| crystal | space group | method | remark | Debye temperature derived from elastic moduli [K] |
|---|---|---|---|---|
| Hf$_{3}$VO$_{8}$ | C2/m | PET-OMat-S (machine-learned potential) | - | 510.5 |
| NaLi$_{3}$Cl$_{4}$ | Pm-3m | PET-OMat-S (machine-learned potential) | - | 374.8 |
| InGa4P5 | Cm | PET-MAD-S 1.6 (machine-learned potential) | - | 387.6 |
| CdAl2O4 | Cmcm | SevenNet-0 (machine-learned potential) | - | 516.0 |
| Ti$_{2}$Ni$_{2}$PtSi | P2$_{1}$/m | PET-OMat-S (machine-learned potential) | - | 325.3 |
| Sc5MnAl2C2 | I4/mmm | MACE-MPA-0 (machine-learned potential) | - | 589.6 |
| Nb$_{6}$CdIn | Pm-3 | MACE-MPA-0 (machine-learned potential) | - | 312.9 |
| GaAl$_{4}$As$_{5}$ | Cm | PET-OMat-S (machine-learned potential) | - | 368.3 |
| ScLaBiFeO$_{6}$ | R3 | CHGNet 0.3.0 (machine-learned potential) | not the ground state | 361.6 |
| Y$_{4}$Pt$_{4}$Sn$_{3}$Ge | P-43m | MACE-MPA-0 (machine-learned potential) | - | 168.8 |
| Na4BrCl3 | Pm-3m | MACE-MPA-0 (machine-learned potential) | - | 271.6 |
| Sn$_{2}$TeSe | P4/mmm | PET-MAD-S 1.6 (machine-learned potential) | - | 204.5 |
| InGaSc2O6 | Cm | MACE-MPA-0 (machine-learned potential) | - | 445.3 |
| In$_{2}$BrI | C2/m | PET-OMat-S (machine-learned potential) | - | 108.8 |
| Pb$_{4}$SeS$_{3}$ | Pm-3m | WC | - | 227.5 |
| AlIn2GaO6 | R3 | SevenNet-l3i5 (machine-learned potential) | - | 521.9 |
| In5AlGa2Te8 | C2 | PET-OMat-S (machine-learned potential) | - | 152.1 |
| Mg4CdS5 | I-4m2 | PBEsol | - | 305.5 |
| HfTiN$_{2}$ | Pmmn | PBE | - | 606.9 |
| Ga4PSb3 | Amm2 | PBEsol | doubtful | 271.8 |
| Cd4TeS3 | P-43m | Stillinger-Weber (force field) | - | 280.8 |
| Mg$_{4}$Sn$_{3}$SiN$_{8}$ | R3m | PET-OMAD-S (machine-learned potential) | - | 515.9 |
| In$_{5}$AlP$_{6}$ | Pmm2 | PET-OMat-S (machine-learned potential) | - | 314.9 |
| TiSiC2 | P63mc | PBEsol | - | 677.0 |